crystal; space group; system; method; remark; separation r(Ta–Ta) of the neighboring atoms pulled apart most under compression to 22% strain [Å]; separation r(Ta–Ta) of the neighboring atoms pulled apart most under compression to 24% strain [Å]; separation r(Ta–Ta) of the neighboring atoms pulled apart most under compression to 26% strain [Å]; separation r(Ta–Ta) of the neighboring atoms pulled apart most under compression to 28% strain [Å]; separation r(Ta–Ta) of the neighboring atoms pulled apart most under compression to 30% strain [Å]
Ta; Im-3m; under [111] uniaxial compressive stress; r2SCAN; past the first instability in r2SCAN; 3.011; 3.024; 3.037; 3.051; 3.066